Calculated properties

At the r2SCAN+D3(BJ) level, AsSeBr (P21/m) shows a hole mass (harmonic mean over directions) of 1.142 m_e.

According to MACE-MPA-0 (machine-learned potential), LaCuIn₂Si (Imm2) (remark: doubtful: it relaxed to a cell whose proportions differ from the given one's by over 8%) has a volume of 22.5 Å³ per atom.